Within r2SCAN+U, V2Mo2O11 (C2/c) is found to have an average volume per atom of 17.0 Å3/atom.
Within hybrid DFT (HSE06), monoclinic Li2Mg3Si2 (P2/m, #10) is found to have a computed minimum direct band gap of 0.49 eV.
Within DFT (r2SCAN), orthorhombic ScTi3N4 (Cmmm, #65) is found to have an elongation ratio of the Wulff shape of 1, a degree of flatness of the equilibrium particle shape of 1, a mean specific surface energy of the Wulff polyhedron of 1.451 J m-2, a nanoparticle formation energy (size 5 nm) of -1.867 eV per atom and a sphericity of the Wulff shape of 0.81.
Ba24Mn7GaO40 (I-4m2) was studied in r2SCAN+U, where its E_f equals -2.65 eV per atom.
The (110) surface of Fe3AlSi2 (P4/mmm) (no spin) was studied in DFT (r2SCAN), where its electron work function equals 4.84 eV.
Within DFT (r2SCAN), the monoclinic VFeAs2 (101) surface (P21/m, #11) is found to have an electron work function of 4.84 eV.
Within DFT (r2SCAN), the C14 NbMn2 (11-20) surface is found to have a surface energy σ of 2.22 J m-2.
the InSb (110) surface was studied in RPBE (remark: relaxed again to a volume 9% larger than its try's), where its RPBE adsorption energy of CO equals -0.04 eV, its RPBE adsorption energy of COOH equals 0.60 eV and its ΔE_CO* − ΔE_COOH* calculated with RPBE equals -0.64 eV.